formula & space group & functional & remark & result & measured \\
\hline
Si7C6Ge & R3m & rev-vdW-DF2 & - & energy of formation -0.10 eV/atom & - \\
Sr4BiSb & Cmmm & DFT-PBEsol & - & theoretical band gap 0.00 eV & - \\
Ti₃ZrSi₄ & Pmm2, no. 25 & DFT-PBEsol & - & energy of formation -0.59 eV/atom & - \\
AgTa₂ & I4/mcm, no. 140 & DFT-PBEsol & doubtful: it includes the strain energy of another functional's geometry & energy of formation 0.49 eV/atom & - \\
WZrC₂ & P4/mmm, no. 123 & DFT-PBE & - & volume 11.5 Å³/atom & - \\
Ti2C & Fd-3m & DFT (LDA) & - & density of states within about 0.4 eV of the Fermi level 0.509 states/eV per atom & - \\
Cd4HgS5 & Imm2 & Stillinger-Weber (force field) & - & volume 24.9 Å³/atom & - \\
Mo₃WS₆Se₂ & Pm, no. 6 & PBE+D3(BJ) & - & volume 17.9 Å³/atom & - \\
rutile WO2 & P42/mnm & DFT-PBE & - & density of states within about 0.2 eV of the Fermi level 0.268 states/eV per atom & - \\
NiCoLi₂O₄ & P3̄m1, no. 164 & SevenNet-0 (machine-learned potential) & without LO-TO splitting & top optical phonon 494 cm-1 & - \\
Zn₃Au & Pm3̄m, no. 221 & DFT-PBEsol & - & bulk modulus 118 GPa & - \\
4H-SnS2 & P63mc & PBE+D3(BJ) & - & lowest optical phonon at the zone centre (negative if imaginary) 31.00 cm⁻¹; mean electronic relative permittivity 7.889 & SnS2 (P-3m1): electronic permittivity = 5.7 (along c, infrared reflectivity) \\